amorphous oxide of In and Ga in the atomic ratio 1:1, O atom (bonded to 2 In and 1 Ga; to 3 In and 1 Ga without the defect; 3.31 Å from the defect) at interstitial H (charge +1; as a hydroxyl; nearest metals Ga at 2.5 Å, In at 2.6 Å, In at 2.9 Å, Ga at 3.1 Å and Ga at 3.2 Å) by r²SCAN (remark: such values missed their lab check; a learned potential made the glass; the sign means little, as η is near 1) → oxygen-17 quadrupolar coupling C_Q -4.11 MHz, electric-field-gradient (EFG) asymmetry η 0.92
polar orthorhombic (Pca21) Hf0.5Zr0.5O2 with Y on 6.25% of the cation sites and Ta on 6.25% of the cation sites, (001) film at 0% biaxial strain, one quasi-random Hf14Zr14Y2Ta2O64 cell, lowest unconstrained path found for polarization reversal in 32 formula units by HSE06 on r²SCAN+rVV10 geometries → calculated bandgap (at the transition state) 5.32 eV